Simulation summary

DFT-r2SCAN predicts that NbAuAl (P63/mmc) has a DOS within ~0.2 eV of EF of 0.592 states/eV per atom, a direction-averaged Drude plasma frequency of 3.244 eV, a bare in-plane plasma frequency ωp,ab of 2.898 eV, a bare c-axis plasma frequency ωp,c of 3.844 eV, an orientationally averaged ρλ figure of merit of 16.96 10⁻¹⁶ Ω m² and a ρλ perpendicular to the c-axis of 20.79 10⁻¹⁶ Ω m².
DFT-HSE06 predicts that the W-Pt compound W2Pt (I4/mcm) has a DOS within ~0.2 eV of EF of 0.409 states/eV per atom.
optB88-vdW gives TaGe2 (I4/mmm) (on the lattice of MoGe2) a DOS within ~0.2 eV of EF of 0.282 states/eV per atom and an average band velocity magnitude at EF of 7.826 10⁵ m/s.
DFT-r2SCAN predicts that the Mn-Ga compound MnGa (Cmcm) has a DOS within ~0.2 eV of EF of 0.537 states/eV per atom, an average band velocity magnitude at EF of 5.200 10⁵ m/s, a DOS spin polarization near EF of -46.81 % and a maximum local spin moment of 3.564 μB.
DFT-PBEsol gives the Ni-Cu-Al compound Ni2CuAl (I4/mmm) (-0.5% isotropic strain within the (001) plane) a DOS within ~0.2 eV of EF of 0.336 states/eV per atom and an average band velocity magnitude at EF of 6.586 10⁵ m/s.
r²SCAN-L predicts that yttrium germanide (YGe3) (Cmcm) (+2.4% (010) biaxial strain, out-of-plane dimension fixed) has a DOS within ~0.2 eV of EF of 0.334 states/eV per atom.
DFT-r2SCAN predicts that the Y-Pt-Au compound Y2PtAu (Fm-3m) has a DOS within ~0.2 eV of EF of 0.608 states/eV per atom, an average band velocity magnitude at EF of 6.461 10⁵ m/s, a GH of 34.57 GPa, a VRH Young's modulus of 93.68 GPa, an elastic stiffness constant C11 of 155.6 GPa and an elastic stiffness constant C12 of 83.86 GPa.
DFT-r2SCAN predicts that the Ta-Cu compound TaCu (Pmmn) has a DOS within ~0.2 eV of EF of 0.425 states/eV per atom, an average band velocity magnitude at EF of 4.677 10⁵ m/s, a direction-averaged Drude plasma frequency of 4.394 eV and an orientationally averaged ρλ figure of merit of 13.73 10⁻¹⁶ Ω m².
DFT-r2SCAN predicts that the V-Au-Cu compound V2AuCu (P4/mmm) has a DOS within ~0.2 eV of EF of 1.029 states/eV per atom, an average band velocity magnitude at EF of 3.160 10⁵ m/s, a direction-averaged Drude plasma frequency of 5.111 eV, a bare in-plane plasma frequency ωp,ab of 5.527 eV, a bare c-axis plasma frequency ωp,c of 4.155 eV and an orientationally averaged ρλ figure of merit of 7.501 10⁻¹⁶ Ω m².
DFT-PBEsol predicts that NiAs-type ScTe (uniaxial strain ∥ [11-20]: +3%, transverse dimensions constant) has a DOS within ~0.2 eV of EF of 0.831 states/eV per atom, an E_strain of 6.809 meV per atom and a uniaxial stress (tension positive) of 2.831 GPa.
HSEsol+SOC predicts that lanthanum cadmium copper silicide (La2CdCuSi2) (P-6m2) has a DOS within ~0.2 eV of EF of 0.547 states/eV per atom.
PBEsol+SOC gives the Mn-Fe-Al compound Mn3FeAl4 (P4/mmm) (-1.5% isotropic strain within the (110) plane) a DOS within ~0.2 eV of EF of 0.743 states/eV per atom, a maximum local spin moment of 1.982 μB and a magnitude of the largest atomic orbital magnetic moment of 0.051 μB.
DFT-r2SCAN predicts that LuPtGe3 (I4mm) (on the lattice of LaPtGe3) has a DOS within ~0.2 eV of EF of 0.267 states/eV per atom, a direction-averaged Drude plasma frequency of 4.837 eV, a bare in-plane plasma frequency ωp,ab of 5.542 eV, a bare c-axis plasma frequency ωp,c of 2.961 eV, an orientationally averaged ρλ figure of merit of 18.61 10⁻¹⁶ Ω m² and a ρλ perpendicular to the c-axis of 14.48 10⁻¹⁶ Ω m².
r²SCAN+SOC predicts that the Nb-Pd-Al compound NbPd2Al (P4/mmm) (under 6 GPa pressure) has a DOS within ~0.2 eV of EF of 0.551 states/eV per atom and an average band velocity magnitude at EF of 4.969 10⁵ m/s.
OFR2 gives the Hf-Cd-Zn compound HfCdZn (P4/nmm) a DOS within ~0.2 eV of EF of 0.497 states/eV per atom.
DFT-PBEsol gives ruthenium aluminum germanide (Ru4Al3Ge) (P4/mmm) a DOS within ~0.2 eV of EF of 0.706 states/eV per atom, a GH of 102.6 GPa, a VRH Young's modulus of 267.2 GPa, an elastic stiffness constant C11 of 364.4 GPa, an elastic stiffness constant C12 of 160.4 GPa and an elastic stiffness constant C13 of 152.9 GPa.
DFT-PBEsol gives the Nb-V-Au compound NbV2Au3 (P4/mmm) (using the NbV2Rh3 cell parameters) a DOS within ~0.2 eV of EF of 0.908 states/eV per atom, a direction-averaged Drude plasma frequency of 6.091 eV, a bare in-plane plasma frequency ωp,ab of 6.759 eV, a bare c-axis plasma frequency ωp,c of 4.467 eV, an orientationally averaged ρλ figure of merit of 6.752 10⁻¹⁶ Ω m² and a ρλ perpendicular to the c-axis of 5.274 10⁻¹⁶ Ω m².
rVV10 predicts that Hf3SSe2Te3 (P1) has a DOS within ~0.2 eV of EF of 0.080 states/eV per atom.
DFT (LDA) predicts that Al4AsSbBi2 (P2/m) (at 1 GPa) has a DOS within ~0.2 eV of EF of 0.432 states/eV per atom.
DFT-r2SCAN predicts that the Mo-Rh-Pt compound Mo3Rh2Pt (P-6m2) has a DOS within ~0.2 eV of EF of 0.832 states/eV per atom.
DFT-PBEsol predicts that Mo2O3 (R-3c) (+1.5% uniaxial strain along [11-20], other dimensions held) has a DOS within ~0.2 eV of EF of 0.162 states/eV per atom, an E_strain of 3.068 meV per atom and a uniaxial stress (tension positive) of 6.214 GPa.
OFR2 gives LiCaRuGa3 (R3m) (-0.75% biaxial strain in the (0001) plane) a DOS within ~0.2 eV of EF of 0.604 states/eV per atom.
r²SCAN+SOC predicts that the V-Mo compound VMo (Imma) has a DOS within ~0.2 eV of EF of 0.704 states/eV per atom and an average band velocity magnitude at EF of 5.038 10⁵ m/s.
MS1 predicts that tantalum molybdenum silicide (TaMoSi2) (Pmm2) has a DOS within ~0.2 eV of EF of 0.544 states/eV per atom and an average band velocity magnitude at EF of 4.951 10⁵ m/s.